DFT results

Formula	Symmetry	Case	Theory	Calculated bandgap [eV]
HfZr2CN2	I4/mmm	(001) face, t_film = 13.8 Å	hybrid DFT (HSE06)	0.00
Pd7Cu4In	P-1	(001) face, t_film = 19.8 Å	WC	0.00
MgZnS2	Cm	-	hybrid DFT (HSE06)	3.79
PdAgSn4	P4/mmm	(101) face, t_film = 3.8 Å	hybrid DFT (HSE06)	0.00